Simulation summary

At the r²SCAN+rVV10 level, TlYIn2Br6 (space group R3) shows an electron effective mass of 1.30 m_e.
According to DFT-r2SCAN, trigonal Mg₄ZnIn₇ intermetallic (space group P3̄m1) has a reflectance (450 nm) of 86 %, a reflectance (550 nm) of 85 %, a reflectance (633 nm) of 84 % and a reflectance (650 nm) of 84 %.
At the DFT-r2SCAN level, tetragonal TaNiIrAl intermetallic (space group I4̄m2) shows a nearest neighbours (Ni–Al) of 2.66 Å, a nearest neighbours (Ta–Ir) of 2.66 Å and a nearest neighbours (Ta–Ni) of 2.66 Å.
According to r²SCAN+rVV10, cubic sodium indium bromide (Na₆InBr₈) (space group Fm3̄m) has an electron density of states mass of 0.92 m_e, an effective density of conduction states at 300 K of 2.2e+19 per cm³, a distance to the next conduction band of its spin of 2.60 eV, a hole mass of 2.1 m_e, a hole density of states mass of 2.7 m_e and an effective density of valence states at 300 K of 1.1e+20 per cm³.
According to DFT-r2SCAN, Sc3AsN (space group Cmcm) has an elastic constant (C11) of 252 GPa, an elastic constant (C12) of 59.4 GPa, an elastic constant (C13) of 64.7 GPa, an elastic constant (C22) of 176 GPa, an elastic constant (C23) of 77.8 GPa and an elastic constant (C33) of 264 GPa.
At the DFT-r2SCAN level, orthorhombic YPtGa intermetallic (space group Pnma) shows a states at the Fermi level of 0.52 per eV per atom.
According to DFT-r2SCAN, orthorhombic YAl intermetallic (space group Cmcm) has an interband ε2 (0.5 eV) of 35, an interband ε2 (0.75 eV) of 30, an interband ε2 (1 eV) of 22, an interband ε2 (1.25 eV) of 23, an interband ε2 (1.5 eV) of 20 and an interband ε2 (2 eV) of 11.
According to DFT-r2SCAN, hexagonal VCrPt₆ intermetallic (space group P6̄m2) has a states at Fermi level with spin-orbit coupling of 1.24 per eV per atom and a cohesive energy with spin-orbit coupling of 5.24 eV/atom.
According to r²SCAN+U shifted to the HSE06 gap, monoclinic magnesium iron oxide (Mg₂Fe₇O₁₂) (space group C2/c) has a refractive index at 589 nm (at 48° from a) of 1.87, a refractive index at 589 nm (at 29° from c) of 2.36 and a refractive index at 589 nm (along b) of 2.37.
According to DFT-r2SCAN, tetragonal scandium nickel telluride (Sc₅Ni₂Te) (space group I4/mcm) has a volume of 19.9 Å³/atom.
At the r²SCAN+U level, orthorhombic strontium yttrium chromium oxide (SrYCr₂O₈) (space group F222) shows an electron mass (along a) of 2.6 m_e, an electron mass (along b) of 2.8 m_e and an electron mass (along c) of 5.7 m_e.
According to r²SCAN+U, monoclinic FeGaSbO₆ (space group C2/c) has an other spins edge below the valence band top of 0.06 eV and an other spins edge above the conduction band bottom of 1.96 eV.
According to DFT-r2SCAN, monoclinic calcium platinum gold antimonide (CaPtAuSb₂) (space group P2₁/m) has a unscreened plasma energy of free electrons of 3.55 eV, a least unscreened plasma energy over polarisations of 2.56 eV, a lowest plasmon of 12.79 eV, a sunlight absorbed by an opaque piece of 45 %, a daylight through a 10 nm film of 32 % and a width of hyperbolic range of 0.00 eV.
At the DFT-r2SCAN level, trigonal Ni₂IrZn₃ intermetallic (space group P3̄m1) shows a mean Bader charge (Ni) of -0.11 e, a mean Bader charge (Ir) of -0.95 e and a mean Bader charge (Zn) of 0.39 e.
At the DFT-r2SCAN level, SrLaPt2Zn2 (space group P-3m1) shows a unscreened plasma energy of free electrons of 4.35 eV, a least unscreened plasma energy over polarisations of 3.37 eV, a lowest plasmon of 11.81 eV, a plasmonic quality −ε1/ε2 at 633 nm of 0.65, a sunlight absorbed by an opaque piece of 41 % and a daylight through a 10 nm film of 41 %.
At the DFT-r2SCAN level, hexagonal GdGa₂ intermetallic (space group P6/mmm) shows a plasma frequency of 4.12 eV, a rms Fermi velocity of 6.19 ×10⁵ m/s, a resistivity times mean free path of 18.7 ×10⁻¹⁶ Ω m², a lowest plasma frequency of 3.74 eV, a highest plasma frequency of 4.29 eV and a resistivity times mean free path along best axis of 17.9 ×10⁻¹⁶ Ω m².